Calculated properties

With r²SCAN, we obtain for V_Ga near the interface of SiO2 with the (1-100) face of GaN (d = 3.4 Å from interface 2 into GaN, NN: 4 N) (remark: one site in one model; the defect moves or rebonds away from this site; the same calculation in HSE06 missed its lab check) a transition level above valence band of GaN (+3/+2) of 0.41 eV and a transition level above valence band of GaN (+2/0) of 0.14 eV. With HSE06 on r2SCAN geometries, we obtain for a Zn atom (bonded to 4 O; 3.79 Å from the defect) at an O vacancy holding two H (charge 0; as two H on metals; the missing O was bonded to 1 In and 2 Zn; nearest metals Zn at 2.0 Å, In at 2.1 Å, Zn at 2.3 Å, In at 3.4 Å and In at 3.4 Å) in amorphous indium-zinc oxide (2:1 In:Zn) (remark: such values missed their lab check; a learned potential made the glass; the sign means little, as η is near 1) a quadrupole coupling C_Q of ⁶⁷Zn of -13.7 MHz. Calculations on an O atom (bonded to 1 In and 2 Ga at 1.86 to 2.12 Å) in amorphous phase of In-Ga-Zn-O with 2:1:2 cation stoichiometry (melt-quench model no. 6, without defects) with LAK on r2SCAN geometries (remark: such values missed their lab check; a learned potential made the glass) yield a quadrupole coupling C_Q of ¹⁷O of 4.05 MHz. With ωB97M-V without VV10//ωB97X-D3(BJ), we obtain for gaseous Ni(OH)(hfac) (name: (hexafluoroacetylacetonato)(hydroxo)nickel) (remark: not checked against measurements) a mean static electronic polarizability of 15.5 Å³. Calculations on 6L WSe2 (AbA/CaC/AbA/BcB/AbA/BcB) (sites labeled bottom to top, uppercase for anions and lowercase for cations) with rev-vdW-DF2 with spin-orbit coupling (remark: not checked against measurements) yield a valence band maximum relative to the vacuum above (at Γ) of -5.058 eV, a share of the valence band maximum on layer 1 from the bottom of 1 %, a share of the valence band maximum on layer 2 from the bottom of 6 %, a share of the valence band maximum on layer 3 from the bottom of 23 %, a share of the valence band maximum on layer 4 from the bottom of 40 % and a share of the valence band maximum on layer 5 from the bottom of 25 %. With r²SCAN, we obtain for an O vacancy near the interface of orthorhombic HfO2(100) on amorphous Al2O3 (0.7 Å into the amorphous Al2O3 from interface 1, total charge +1, reaction: H in the O vacancy → the vacancy + H on a nearby anion) (remark: one path at one site in one model; an end point may not be fully relaxed; the path dips below its end; the products have a lower arrangement; only H's modes are counted, with one too many at the saddle; not checked against measurements) a zero-point correction to the forward barrier (with hydrogen) of 0.078 eV, a zero-point correction to the forward barrier (with deuterium) of 0.055 eV, a zero-point correction to the reverse barrier (with hydrogen) of 0.014 eV, a zero-point correction to the reverse barrier (with deuterium) of 0.010 eV, a zero-point correction to the reaction energy (with hydrogen) of 0.063 eV and a zero-point correction to the reaction energy (with deuterium) of 0.045 eV. With rev-vdW-DF2, we obtain for HCHO(ads) → HCO(ads) + H(ads) on Me-amd-precovered (3.1 nm⁻²) Ru(0001) (1.59 nm² cell, Me-amd: N,N'-dimethylacetamidinate) a C-H distance in the transition state (breaking bond) of 1.59 Å, a magnitude of the transition state's imaginary frequency (rigid slab) of 629 cm-1, a net Bader charge on the adsorbate in the transition state of -0.70 e and a zero-point correction to the forward barrier of -0.07 eV. Calculations on Al(CH3CH(CH2)CH3)3Cl adsorbed on Al/Cu-terminated η2-CuAl(001) (axes b < c < a) with optB88-vdW//rev-vdW-DF2 (remark: the same calculation in rev-vdW-DF2 missed its lab check) yield a formation energy (against Al(s), CH4(g), HCl(g) and H2(g)) of 4.04 eV. With LAK on r2SCAN geometries, we obtain for the metal with the most spin at an O vacancy holding one H (charge 0; with one electron trapped on metals) in amorphous phase of In-Ga-Zn-O with 1:1:2 cation stoichiometry (remark: not checked against measurements; a learned potential made the glass; the isotropic part lacks core polarization; such forms are almost never the stable ones; most sites may ionize in a larger cell) an isotropic ¹¹⁵In hyperfine coupling (mean over 12 sites where that is In) of 4304 MHz, an isotropic ¹¹⁵In hyperfine coupling (lowest of 12 sites where that is In) of 1980 MHz, an isotropic ¹¹⁵In hyperfine coupling (highest of 12 sites where that is In) of 6236 MHz and a scatter (1σ) of the isotropic ¹¹⁵In hyperfine coupling (over 12 sites where that is In) of 1545 MHz. Calculations on a Cl atom (in AlClHO; bonded to Al; accepting an H bond from O) of the adsorbed product of the step O-AlMeCl* + H2O → O-AlCl(OH)* + CH4 (earlier: AlMe2Cl monomer binds at O-H and loses Me as CH4) on hydroxylated (0001) slab of hexagonal La2O3 (OH coverage: 10.0 nm⁻²) (surface coverage 0.83 nm⁻²) with r2SCAN ΔSCF on r2SCAN+rVV10 geometries (remark: not checked against measurements; one of several forms of this termination; the surface is metastable, as it has a lower form; the product may have lower forms; a little less sure, as it converged slowly) yield a core-level Cl 2p3/2 binding-energy shift (relative to Cl bonded to Al in gaseous AlMe2Cl) of -2.37 eV and a final-state (screening) part of the Cl 2p3/2 shift (relative to Cl bonded to Al in gaseous AlMe2Cl) of -1.08 eV. Calculations on substitutional gallium on the silicon site (Ga_Si) in zinc blende SiC (3C polytype, charge 0, spin 1/2, about C3v symmetry, nucleus: Si with 4 C at 1.88 to 1.89 Å, 3.47 Å from the atom with the most spin, mean of 3 alike) with r2SCAN on HSE06 geometries yield a net spin on the atom (in its Voronoi cell) of -0.001 electrons. With harmonic transition-state theory on rev-vdW-DF2, we obtain for the bond-breaking step MoO2Br2* → MoO2Br* + Br* on hydrogen-precovered molybdenum (321), 10.8 H nm⁻² (1.11 nm² surface supercell) (remark: this method missed its lab check on clean surfaces' barriers; it may split as it lands; a ligand has nearly left the adsorbed molecule; the layer rearranges into a higher form than its reference, and a lower one may exist; may be too fast, as any rise to the separated fragments isn't counted) a log10 of the forward rate constant in s⁻¹ (200 °C) of 10.5, a log10 of the forward rate constant in s⁻¹ (300 °C) of 10.8 and a log10 of the forward rate constant in s⁻¹ (400 °C) of 11.0. Calculations on a C atom (bonded to N and 3 C; one of 2 alike) of intact adsorbed SiH2(NHtBu)2 on fluorinated monoclinic HfO2(-111), with 18.3 F per nm² (coverage 0.76 per nm²) with r2SCAN on r2SCAN+rVV10 geometries (remark: the surface is metastable, as it has a lower form; a bond of the surface opens) yield a Bader charge of C (ground state) of 0.42 e, a Bader charge of C (with the core hole, counting its charge) of -0.69 e, an adsorbate's gain of Bader electrons with the core hole (which overstates the charge transfer) of 0.08 and a range of the initial-state C 1s shifts over the like atoms (highest less lowest) of 0.12 eV. With r²SCAN, we obtain for an O atom (bonded to 2 Ga and 1 Zn; 3.65 Å from the defect) at interstitial H (charge -1; as a hydroxyl; nearest metals Ga at 2.4 Å, Ga at 2.6 Å, Zn at 2.7 Å, Ga at 3.0 Å and Ga at 3.2 Å) in amorphous Ga-Zn oxide (Ga:Zn = 5:1) (remark: such values missed their lab check; a learned potential made the glass; metals trap two of the electrons; includes a lasting rearrangement of the glass) a quadrupole coupling C_Q of ¹⁷O of 5.43 MHz and a field-gradient asymmetry η of 0.77. Calculations on AlAs [#216] (under uniaxial strain perpendicular to (110), in-plane lattice parameters fixed) with HSE06 on r2SCAN geometries (remark: not checked against measurements) yield an ideal strength in uniaxial strain (estimated at r2SCAN's peak strain) of 17.1 GPa. Calculations on the reaction Ni(CH2CHCH2)(Cp)* → Ni(Cp)* + CH2CHCH2* on Ni-terminated δ-Ni2Si(100) (axes b < a < c) precovered with 1.9 CH2CHCH2 per nm² (1.05 nm² surface supercell) with optB88-vdW//rev-vdW-DF2 (remark: the same calculation in rev-vdW-DF2 missed its lab check on clean surfaces' barriers; the layer rearranges into a higher form than its reference, and a lower one may exist; no saddle was found on the path; it binds differently on the clean surface; the clean surface's value is doubtful) yield an energy of the proposed path's top less that on the clean surface, both relative to the gas of 1.52 eV. Calculations on an Zn atom dissolved interstitially in amorphous Na2Si2O5 (defect charge +2, ensemble average over cells) with DD-PBE0 on r2SCAN geometries (remark: not checked against measurements; a learned potential made the glass; a lower path may be missing) yield a barrier to migrate 10 Å from its lowest site of 1.91 eV. Calculations on a loss peak (mostly the O-H stretch of OH bonded to Si) in the infrared difference spectrum (after less before, reacting groups only, field normal to the surface, 20 cm-1 line width) of the step O-SiMe3* + Si2Cl6 → O-Si(SiCl3)Cl2* + SiMe3Cl (earlier: SiMe3(NMe2) binds at O-H and loses NMe2 as HNMe2; SiCl3 = trichlorosilyl) on α-cristobalite SiO2(101) with a single-silanol density of 4.9 nm⁻² (1.6 nm² supercell) with r2SCAN+rVV10 (remark: not checked against measurements; the product may have lower forms) yield an infrared intensity lost (per cell, as that of one line of the same height) of 26 km/mol. With r2SCAN+rVV10 with HSE06 band edges, we obtain for substitutional hydrogen on the antimony site (H_Sb) in AlGaSb2 [#115] (alloy with ordered site occupancies, growth conditions best suited to forming the defect, μ_H − μ_H(elemental) = -0.71 eV, μ_Sb − μ_Sb(elemental) = -0.41 eV) (remark: not checked against measurements) a formation energy with Fermi level at valence band top (charge +2) of 2.72 eV, a formation energy with Fermi level at valence band top (charge +1) of 3.10 eV, a formation energy with Fermi level at valence band top (charge 0) of 3.24 eV, a formation energy with Fermi level at valence band top (charge -1) of 4.07 eV, a formation energy with Fermi level at valence band top (charge -2) of 4.60 eV and a formation energy with Fermi level in mid gap of 3.24 eV. Calculations on the C40 TaSi2(0001) / 4 atomic planes of hcp Ru(0001) / C40 TaSi2(0001) junction (bottom-up layer order, 1:3:1 surface-cell ratio, up to 1.3% applied strain, close-packed rows parallel) with r²SCAN (remark: this method missed its lab check; an idealized interface; a layer is distorted or partly rebuilt; a lower structure may exist) yield a work of adhesion (between the lower TaSi2 and the Ru) of 5.16 J/m². With rev-vdW-DF2, we obtain for the band of the Mo-O stretch of O bonded to Mo and W (mixed with the W-O stretch of O bonded to Mo and W; one mode per cell) at the reacting site after the step MoO2Cl2 → MoOCl2* + O* on clean W(110) surface (1.1 nm² supercell) (remark: not checked against measurements; the product may have lower forms) an infrared intensity (per cell, field normal to the surface) of 5.3 km/mol. With binary-encounter-Bethe (BEB) theory on G0W0 levels//ωB97X-D3(BJ), we obtain for gaseous AsMe2(OSiMe3) (name: dimethyl(trimethylsiloxy)arsine) (remark: not checked against measurements) an electron-impact ionization rate coefficient (Maxwellian electrons, kT = 2 eV) of 6.4e-16 m³/s, an electron-impact ionization rate coefficient (Maxwellian electrons, kT = 3 eV) of 5.2e-15 m³/s, an electron-impact ionization rate coefficient (Maxwellian electrons, kT = 5 eV) of 3.4e-14 m³/s and an electron-impact ionization rate coefficient (Maxwellian electrons, kT = 10 eV) of 1.8e-13 m³/s. With HSE06 (partly with r2SCAN force constants) + T-matrix, we obtain for substitutional carbon on the gallium site (C_Ga) in β-Ga2O3 (C relaxed away from the tetrahedral Ga position, charge state +1) (remark: not checked against measurements; the defect's scattering is probably a little low; a charged defect's resonance can depend on the cell's size) a lowest resonant phonon-scattering frequency (sharp or broad, from the scattering phase shifts) of 3.1 THz. With r2SCAN ΔSCF, we obtain for substitutional aluminum on the zirconium site neighboring substitutional yttrium on the hafnium site (Al_Zr–Y_Hf) in ZrHfO4 [#7] (polar orthorhombic phase, Hf and Zr in alternate (001) planes, charge 0, atom: O with 1 O at 1.51 Å, 1 Al at 2.08 Å, 1 Zr at 2.18 Å and 1 Y at 2.39 Å, 2.1 Å from the defect) (remark: such values missed their lab check; less sure, as charge may have moved towards the hole) a core-level O 1s binding-energy shift (relative to the same site in the perfect crystal) of 2.67 eV, a core-level O 1s binding-energy shift (relative to the mean over O's sites in the perfect crystal) of 2.45 eV and a final-state (screening) part of the O 1s shift (relative to the same site in the perfect crystal) of 0.19 eV. Calculations on the surface reaction Al(C2H5)3I_ads → Al(C2H5)2I_ads + C2H5_ads at the Al/Sc-terminated (111) surface of Al3Sc with RPBE//rev-vdW-DF2 (remark: the barrier may be far too high, as the top wasn't joined to the reactant; no saddle, as the path falls straight to the products) yield an energy of the proposed path's top above the adsorbed reactant of 0.65 eV. Calculations on the band of the symmetric Ge-Si stretch of Si bonded to two Cl and two Ge (mixed with the symmetric Si-Cl stretch of Cl bonded to Si; one mode per cell) at the reacting site after the step SiCl2(g) → SiCl2* (at the two atoms of one dimer (bare Ge and bare Ge)) on otherwise H-terminated Si(001)-2×1 (2.4 nm² supercell) with rev-vdW-DF2 (remark: the product may have lower forms) yield a mean length of the stretching bonds of 2.355 Å. With HISS, we obtain for F_O in amorphous Ga-Zn oxide (Ga:Zn = 1:2) (average over sites) (remark: a learned potential made the glass; not checked against measurements; a lower hop is often missed; one hop doesn't show how mobile it is; the sites that gave a value needn't be typical) a lowest single-hop barrier (charge +1, F moves to another place) of 1.85 eV. With RPBE on rescaled r2SCAN geometries, we obtain for P bound to the Ta vacancy in TaSi2 [#180] (remark: not checked against measurements) a log10 of the vacancies per host atom needed to trap half of the P (100 °C) of -41.4, a log10 of the vacancies per host atom needed to trap half of the P (400 °C) of -23.6 and a log10 of the vacancies per host atom needed to trap half of the P (800 °C) of -15.3. With harmonic transition-state theory on RPBE//rev-vdW-DF2, we obtain for the reaction Ni(Me-amd)2* → Ni(Me-amd)* + Me-amd* on Ni(111) (Me-amd: N,N'-dimethylacetamidinate) (remark: the barrier may be too low, as DFT didn't follow the whole path) a log10 of the backward rate constant in s⁻¹ (300 °C, per site at unit coverages) of 4.0 and a log10 of the reaction probability per collision from the gas (300 °C) of -14.4. With binary-encounter-Bethe (BEB) theory on G0W0 levels//ωB97X-D3(BJ), we obtain for gaseous TaO2Br (name: bromodioxotantalum) (remark: not checked against measurements) a total electron-impact ionization cross section at 100 eV of 11.5 Å², a total electron-impact ionization cross section at 200 eV of 9.35 Å², a total electron-impact ionization cross section at 500 eV of 5.60 Å² and a total electron-impact ionization cross section at 1000 eV of 3.42 Å². Calculations on an O atom (neighbours Ga at 1.84 Å (which has 4 O), In at 2.01 Å (4 O), In at 2.31 Å (6 O)) in amorphous In-Ga-Zn oxide (In:Ga:Zn = 2:1:3) (defect-free, quenched sample 6) with r2SCAN ΔSCF (remark: not checked against measurements; a learned potential made the glass) yield a core-level O 1s binding-energy shift (relative to its element's mean in the defect-free film) of 0.12 eV. Calculations on an O atom (bonded to 1 In and 3 Zn; 2.85 Å from the defect) at an O vacancy holding one H (charge +1; as H on metal; the missing O was bonded to 1 In and 3 Zn; nearest metals Zn at 1.7 Å, Zn at 2.0 Å, Zn at 2.3 Å, In at 2.8 Å and In at 3.1 Å) in amorphous In-Zn oxide (In:Zn = 1:2) with r²SCAN (remark: not checked against measurements; a learned potential made the glass; includes a lasting rearrangement of the glass; without the cell's charged background, about 0.2 eV higher per unit of positive charge; with the core hole its sign may differ) yield an initial-state O 1s binding-energy shift (relative to its element's mean in the defect-free film) of 0.44 eV and an initial-state O 1s binding-energy shift (relative to the same atom without the defect) of 0.02 eV.